Computed values

NiClI (space group R3m) | DFT-LDA | net magnetic moment 0.60 μB per atom
tetragonal ordered Zn0.25Cd0.75Se (space group I-42m, No. 121), atomically thin sheet, 1L | DFT-LDA | mean electron effective mass 0.32 electron masses
orthorhombic CoNiGeSi (space group Pmc21, No. 26), (010) facet, 17.4 Å thick film | DFT (PBEsol) | density of states within about 0.2 eV of the Fermi level 0.356 states/eV per atom
hexagonal ordered Hf0.5Zr0.5N (space group P-6m2, No. 187), (11-20) facet, 9.5 Å thick film | PET-OMAD-S (machine-learned potential) | surface energy 2.52 J/m²
rhombohedral YCoO3 (space group R-3c, No. 167), (11-20) facet, 8.0 Å thick film | DFT (PBEsol) | electron affinity 5.15 eV
CaF2, thin film exposing the (010) face, approx. thickness 7 Å, Br instead of the outermost F | DFT (PBEsol) | calculated smallest direct gap 5.191 eV
monoclinic As2S3 (space group P21/c, No. 14) | HSE06@PBE | calculated smallest direct gap 2.574 eV [observed: As2S3 (phase not stated): smallest direct gap 2.9 eV (single crystal, 10 K, strong direct-transition edge, optical absorption)]
boron subarsenide (B6As), neutral arsenic vacancy, supercell size: 28 atoms | DFT (PBE) | net spin moment of the cell 0.967 μB | largest spin moment on one atom 0.074 μB
tetragonal LiCa (space group P4/mmm, No. 123) | AM05 | density of states within about 0.4 eV of the Fermi level 0.917 states/eV per atom | Drude plasma energy (mean over directions) 5.376 eV | Drude plasma energy (in the basal plane) 5.375 eV | Drude plasma energy (along c) 5.377 eV | resistivity times mean free path, ρλ (mean over directions) 11.17 10⁻¹⁶ Ω m² | resistivity times mean free path, ρλ (in the basal plane) 11.18 10⁻¹⁶ Ω m²
monoclinic Sc2In3AlN6 (space group Pm, No. 6), neutral nitrogen vacancy (next to 1 Al, 3 In and 2 Sc), supercell size: 24 atoms | DFT (PBEsol) | calculated widest gap near the Fermi level 0.888 eV | calculated gap between filled and empty levels 0.000 eV
Janus SnSSe | r2SCAN+D3(BJ) | lattice constant a 3.743 Å | lattice constant c 6.084 Å | density 5.169 g/cm³ | mean distance to the nearest neighbour 2.628 Å | mean spacing of the layers 6.084 Å
tetragonal WGe2 (space group I4/mmm, No. 139), (110) facet, 9.4 Å thick film | PET-MAD-S 1.6 (machine-learned potential) | surface energy 1.52 J/m²